Calculated properties

When a $\mathrm{Ge_{B}}$ center in c-BAs (defect charge +1, carrier-phonon scattering not included) is calculated with HSE06 (partly with r2SCAN force constants) + T-matrix and Boltzmann transport (remark: the same calculation in r2SCAN missed its lab check on dopants that give free carriers; from a small supercell, whose images affect the defect strongly), the lattice heat conductivity for 1 × 10¹⁷ defects per cubic centimetre at 300 K is 1590 W m⁻¹ K⁻¹, the 300 K lattice thermal conductivity at a defect density of 1E18 cm-3 is 1370 W m⁻¹ K⁻¹, the phonon contribution to the thermal conductivity at 300 K with 1 × 10¹⁹ defects per cm³ is 683 W m⁻¹ K⁻¹, the lattice contribution to the thermal conductivity at 300 K with 1 × 10²⁰ defects per cm³ is 204 W m⁻¹ K⁻¹ and the κ$_{ph}$ (T = 300 K, n$_{def}$ = 1 × 10²¹ cm⁻³) is 68.7 W m⁻¹ K⁻¹. We ran HSE06 (partly with r2SCAN force constants) + T-matrix and Boltzmann transport on a $\mathrm{Li_{Ga}}$ center in wurtzite GaN (space group P6$_3$mc, no. 186) (charge state -2, free-carrier scattering neglected, defect concentration 1 × 10²⁰ cm⁻³, directionally averaged) (remark: the same calculation in r2SCAN missed its lab check on dopants that give free carriers; the defect's scattering is probably a little low) and found that its lattice thermal conductivity κ$_L$ at 300 K including only the force-constant perturbation of the defect is 130 W m⁻¹ K⁻¹. When a $\mathrm{S_{C}}$ center in 4H-SiC (4H structure, h site of the C sublattice, 1 × 10^20 charge-neutral defects per cm³) is calculated with r2SCAN + T-matrix and Boltzmann transport (remark: this method missed its lab check), the lattice thermal conductivity perpendicular to the c axis at 300 K is 254 W m⁻¹ K⁻¹ and the c-axis lattice thermal conductivity κ$_L$ at 300 K is 228 W m⁻¹ K⁻¹. When Na on Si's site in beta-Si3N4 (space group P63/m) (charge -3, no free-carrier scattering, 1e20 defects/cm³, averaged over directions) is calculated with HSE06 (partly with r2SCAN force constants) + T-matrix and Boltzmann transport (remark: the same calculation in r2SCAN missed its lab check on dopants that give free carriers; the defect's scattering is probably a little low; this method makes the pure crystal's conductivity far too high), the 300 K lattice thermal conductivity with phonon MFPs boundary-limited to 20 nm is 15.2 W m⁻¹ K⁻¹, the 300 K lattice thermal conductivity with phonon MFPs boundary-limited to 100 nm is 25.3 W m⁻¹ K⁻¹ and the 300 K lattice thermal conductivity with phonon MFPs boundary-limited to 1000 nm is 39.6 W m⁻¹ K⁻¹. When a $\mathrm{S_{N}}$ center in cubic BN (1×10²⁰ cm⁻³ of defects in the +1 charge state, neglecting phonon-carrier scattering) is calculated with HSE06 (partly with r2SCAN force constants) + T-matrix and Boltzmann transport (remark: the same calculation in r2SCAN missed its lab check on dopants that give free carriers; the defect's scattering is probably a little low), the 300 K lattice thermal conductivity with phonon MFPs boundary-limited to 20 nm is 59.9 W m⁻¹ K⁻¹, the 300 K lattice thermal conductivity with phonon MFPs boundary-limited to 100 nm is 158 W m⁻¹ K⁻¹ and the 300 K lattice thermal conductivity with phonon MFPs boundary-limited to 1000 nm is 338 W m⁻¹ K⁻¹. When Er on In's site in ZnInGaO4 (space group R3m) (ordered model, neutral, 1e20 defects/cm³) is calculated with r2SCAN + T-matrix and Boltzmann transport (remark: this method missed its lab check; the real, disordered material conducts heat much less well), the lattice thermal conductivity perpendicular to the c axis at 300 K is 24.3 W m⁻¹ K⁻¹ and the c-axis lattice thermal conductivity κ$_L$ at 300 K is 17.9 W m⁻¹ K⁻¹. When a $\mathrm{B_{Sn}}$ center in rutile SnO$_2$ (space group P4$_2$/mnm, no. 136) (q = -1, B relaxed off-site to a vacancy–interstitial-like geometry, no electron–phonon scattering, defect density 1e20 cm⁻³, isotropic average) is calculated with PBEsol (partly with r2SCAN force constants) + T-matrix and Boltzmann transport (remark: the same calculation in r2SCAN missed its lab check on dopants that give free carriers; the defect's scattering is probably a little low), the lattice thermal conductivity κ$_L$ at 300 K including only the force-constant perturbation of the defect is 22.1 W m⁻¹ K⁻¹. We ran r2SCAN + T-matrix and Boltzmann transport on a $\mathrm{Zr_{Ge}}$ center in zinc-blende Ge$_{0.5}$Si$_{0.5}$ (space group F-43m, no. 216) (ordered cell, q = 0, Zr relaxed off-site, n$_{def}$ = 1e20 cm⁻³) (remark: this method missed its lab check; the real, disordered material conducts heat much less well) and found that its lattice thermal conductivity κ$_L$ at 300 K in the mass-only approximation for defect scattering is 115 W m⁻¹ K⁻¹ and its lattice thermal conductivity κ$_L$ at 300 K including only the force-constant perturbation of the defect is 44.2 W m⁻¹ K⁻¹. We ran HSE06 (partly with r2SCAN force constants) + T-matrix and Boltzmann transport on a $\mathrm{Ti_{B}}$ center in zinc-blende BP (space group F-43m, no. 216) (off-centre Ti configuration, q = +1, n$_{def}$ = 1 × 10^20 cm^-3, phonon–electron scattering omitted) (remark: the same calculation in r2SCAN missed its lab check on dopants that give free carriers; from a small supercell, whose images affect the defect strongly) and found that its lattice thermal conductivity κ$_L$ at 300 K in the mass-only approximation for defect scattering is 249 W m⁻¹ K⁻¹ and its lattice thermal conductivity κ$_L$ at 300 K including only the force-constant perturbation of the defect is 198 W m⁻¹ K⁻¹. When a $\mathrm{Ti_{Ga}}$ center in zinc-blende GaP (space group F-43m, no. 216) (1×10²⁰ cm⁻³ of defects in the +1 charge state, neglecting phonon-carrier scattering) is calculated with HSE06 (partly with r2SCAN force constants) + T-matrix and Boltzmann transport (remark: the same calculation in r2SCAN missed its lab check on dopants that give free carriers; from a small supercell, whose images affect the defect strongly), the lattice thermal conductivity κ$_L$ at 300 K in the mass-only approximation for defect scattering is 100 W m⁻¹ K⁻¹. We ran PBEsol (partly with r2SCAN force constants) + T-matrix and Boltzmann transport on a $\mathrm{Si_{As}}$ center in zinc-blende InAs (space group F-43m, no. 216) (1×10²⁰ cm⁻³ of defects in the -1 charge state, neglecting phonon-carrier scattering) (remark: the same calculation in r2SCAN missed its lab check on dopants that give free carriers; the defect's scattering is probably a little low; the host's gap nearly or wholly closes in this functional) and found that its lattice thermal conductivity κ$_L$ at 300 K including only the force-constant perturbation of the defect is 18.7 W m⁻¹ K⁻¹. We ran HSE06 (partly with r2SCAN force constants) + T-matrix and Boltzmann transport on a $\mathrm{La_{C}}$ center in C (space group Fd-3m, no. 227) (defect charge -1, carrier-phonon scattering not included) (remark: the same calculation in r2SCAN missed its lab check on dopants that give free carriers; from a small supercell, whose images affect the defect strongly) and found that its lattice heat conductivity for 1 × 10¹⁷ defects per cubic centimetre at 300 K is 2590 W m⁻¹ K⁻¹, its 300 K lattice thermal conductivity at a defect density of 1E18 cm-3 is 2400 W m⁻¹ K⁻¹, its phonon contribution to the thermal conductivity at 300 K with 1 × 10¹⁹ defects per cm³ is 1490 W m⁻¹ K⁻¹ and its lattice contribution to the thermal conductivity at 300 K with 1 × 10²⁰ defects per cm³ is 414 W m⁻¹ K⁻¹. When a $\mathrm{H_{O}}$ center in MgO (space group Fm-3m, no. 225) (1×10²⁰ cm⁻³ of defects in the +1 charge state, neglecting phonon-carrier scattering) is calculated with r2SCAN + T-matrix and Boltzmann transport (remark: this method missed its lab check on dopants that give free carriers; the defect's scattering is probably a little low), the lattice thermal conductivity κ$_L$ at 300 K including only the force-constant perturbation of the defect is 48.2 W m⁻¹ K⁻¹. We ran HSE06 (partly with r2SCAN force constants) + T-matrix and Boltzmann transport on a $\mathrm{Ca_{Ga}}$ center in zinc-blende GaAs (defect charge -1, carrier-phonon scattering not included) (remark: the same calculation in r2SCAN missed its lab check on dopants that give free carriers; the defect's scattering is probably a little low; from a small supercell, whose images affect the defect strongly) and found that its lattice heat conductivity for 1 × 10¹⁷ defects per cubic centimetre at 300 K is 46.0 W m⁻¹ K⁻¹, its 300 K lattice thermal conductivity at a defect density of 1E18 cm-3 is 44.4 W m⁻¹ K⁻¹, its phonon contribution to the thermal conductivity at 300 K with 1 × 10¹⁹ defects per cm³ is 37.2 W m⁻¹ K⁻¹, its lattice contribution to the thermal conductivity at 300 K with 1 × 10²⁰ defects per cm³ is 22.1 W m⁻¹ K⁻¹ and its κ$_{ph}$ (T = 300 K, n$_{def}$ = 1 × 10²¹ cm⁻³) is 8.67 W m⁻¹ K⁻¹. When a $\mathrm{Ga_{In}}$ center in c-In$_2$O$_3$ (indium site of S$_6$ point symmetry, charge q = +2, scattering from mobile carriers omitted, [defect] = 1 × 10²⁶ m⁻³) is calculated with HSE06 (partly with r2SCAN force constants) + T-matrix and Boltzmann transport (remark: the same calculation in r2SCAN missed its lab check on dopants that give free carriers; rough, as an atom is too loosely held to be harmonic), the lattice thermal conductivity κ$_L$ at 300 K in the mass-only approximation for defect scattering is 12.6 W m⁻¹ K⁻¹. We ran HSE06 (partly with r2SCAN force constants) + T-matrix and Boltzmann transport on Ce on Al's site in α-Al2O3 (space group R-3c) (charge +1, no free-carrier scattering, 1e20 defects/cm³) (remark: the same calculation in r2SCAN missed its lab check on dopants that give free carriers; the defect's scattering is probably a little low; may not be converged in the phonon mesh) and found that its lattice thermal conductivity perpendicular to the c axis at 300 K is 24.2 W m⁻¹ K⁻¹ and its c-axis lattice thermal conductivity κ$_L$ at 300 K is 25.1 W m⁻¹ K⁻¹. We ran HSE06 (partly with r2SCAN force constants) + T-matrix and Boltzmann transport on a vanadium-on-Hf substitution in baddeleyite-type HfO$_2$ (1E20 defects/cm3, charge +1 each, free-carrier scattering off, lattice constants a < b < c) (remark: the same calculation in r2SCAN missed its lab check on dopants that give free carriers; the defect's scattering is probably a little low; the host's anharmonic force constants fit less well than usual) and found that its κ$_{ph}$ (∥ a, 300 K) is 9.84 W m⁻¹ K⁻¹, its phonon thermal conductivity in the b direction at 300 K is 10.4 W m⁻¹ K⁻¹ and its lattice thermal conductivity perpendicular to the ab plane at 300 K is 8.72 W m⁻¹ K⁻¹. We ran r2SCAN + T-matrix and Boltzmann transport on a $\mathrm{Ta_{Al}}$ center in 2H-AlN (charge state +2, free-carrier scattering neglected, defect concentration 1 × 10²⁰ cm⁻³, directionally averaged) (remark: this method missed its lab check on dopants that give free carriers; the defect's scattering is probably a little low) and found that its 300 K lattice thermal conductivity with phonon MFPs boundary-limited to 20 nm is 27.2 W m⁻¹ K⁻¹, its 300 K lattice thermal conductivity with phonon MFPs boundary-limited to 100 nm is 51.8 W m⁻¹ K⁻¹ and its 300 K lattice thermal conductivity with phonon MFPs boundary-limited to 1000 nm is 73.0 W m⁻¹ K⁻¹. We ran HSE06 (partly with r2SCAN force constants) + T-matrix and Boltzmann transport on a $\mathrm{S_{P}}$ center in zinc-blende AlP (space group F-43m, no. 216) (defect charge +1, carrier-phonon scattering not included) (remark: the same calculation in r2SCAN missed its lab check on dopants that give free carriers; the defect's scattering is probably a little low) and found that its lattice heat conductivity for 1 × 10¹⁷ defects per cubic centimetre at 300 K is 105 W m⁻¹ K⁻¹, its 300 K lattice thermal conductivity at a defect density of 1E18 cm-3 is 105 W m⁻¹ K⁻¹, its phonon contribution to the thermal conductivity at 300 K with 1 × 10¹⁹ defects per cm³ is 104 W m⁻¹ K⁻¹, its lattice contribution to the thermal conductivity at 300 K with 1 × 10²⁰ defects per cm³ is 97.5 W m⁻¹ K⁻¹ and its κ$_{ph}$ (T = 300 K, n$_{def}$ = 1 × 10²¹ cm⁻³) is 68.8 W m⁻¹ K⁻¹. We ran PBEsol (partly with r2SCAN force constants) + T-matrix and Boltzmann transport on a vacancy on O's site in monoclinic ZrO2 (space group P21/c) (fourfold O site, charge +2, no free-carrier scattering, 1e20 defects/cm³, axes a < b < c) (remark: the same calculation in r2SCAN missed its lab check on dopants that give free carriers; the defect's scattering is probably a little low; the host's anharmonic force constants fit less well than usual; a lower structure may have been missed; this charge state may not be the stable one) and found that its κ$_{ph}$ (∥ a, 300 K) is 8.79 W m⁻¹ K⁻¹, its phonon thermal conductivity in the b direction at 300 K is 10.2 W m⁻¹ K⁻¹ and its lattice thermal conductivity perpendicular to the ab plane at 300 K is 7.82 W m⁻¹ K⁻¹. When a $\mathrm{Li_{Be}}$ center in bromellite (BeO) (charge state -1, free-carrier scattering neglected, defect concentration 1 × 10²⁰ cm⁻³, directionally averaged) is calculated with r2SCAN + T-matrix and Boltzmann transport (remark: this method missed its lab check on dopants that give free carriers; the defect's scattering is probably a little low), the 300 K lattice thermal conductivity with phonon MFPs boundary-limited to 20 nm is 47.5 W m⁻¹ K⁻¹, the 300 K lattice thermal conductivity with phonon MFPs boundary-limited to 100 nm is 112 W m⁻¹ K⁻¹ and the 300 K lattice thermal conductivity with phonon MFPs boundary-limited to 1000 nm is 189 W m⁻¹ K⁻¹. When a $\mathrm{Li_{i}}$ center in alpha-Ge (1×10²⁰ cm⁻³ of defects in the +1 charge state, neglecting phonon-carrier scattering) is calculated with HSE06 (partly with r2SCAN force constants) + T-matrix and Boltzmann transport (remark: the same calculation in r2SCAN missed its lab check on dopants that give free carriers), the 300 K lattice thermal conductivity with phonon MFPs boundary-limited to 20 nm is 7.82 W m⁻¹ K⁻¹, the 300 K lattice thermal conductivity with phonon MFPs boundary-limited to 100 nm is 17.5 W m⁻¹ K⁻¹ and the 300 K lattice thermal conductivity with phonon MFPs boundary-limited to 1000 nm is 33.9 W m⁻¹ K⁻¹. When a $\mathrm{Ge_{Al}}$ center in cubic AlSb (defect charge +1, carrier-phonon scattering not included) is calculated with HSE06 (partly with r2SCAN force constants) + T-matrix and Boltzmann transport (remark: the same calculation in r2SCAN missed its lab check on dopants that give free carriers; the defect's scattering is probably a little low), the lattice heat conductivity for 1 × 10¹⁷ defects per cubic centimetre at 300 K is 68.6 W m⁻¹ K⁻¹, the 300 K lattice thermal conductivity at a defect density of 1E18 cm-3 is 68.1 W m⁻¹ K⁻¹, the phonon contribution to the thermal conductivity at 300 K with 1 × 10¹⁹ defects per cm³ is 64.4 W m⁻¹ K⁻¹, the lattice contribution to the thermal conductivity at 300 K with 1 × 10²⁰ defects per cm³ is 46.1 W m⁻¹ K⁻¹ and the κ$_{ph}$ (T = 300 K, n$_{def}$ = 1 × 10²¹ cm⁻³) is 20.3 W m⁻¹ K⁻¹. When a $\mathrm{Zn_{Cd}}$ center in zinc-blende CdTe (N$_{defect}$ = 1E+20 cm-3, zero defect charge) is calculated with PBEsol (partly with r2SCAN force constants) + T-matrix and Boltzmann transport (remark: the same calculation in r2SCAN missed its lab check; a lower structure may have been missed; this charge state may not be the stable one), the lattice thermal conductivity κ$_L$ at 300 K in the mass-only approximation for defect scattering is 5.92 W m⁻¹ K⁻¹ and the lattice thermal conductivity κ$_L$ at 300 K including only the force-constant perturbation of the defect is 5.86 W m⁻¹ K⁻¹.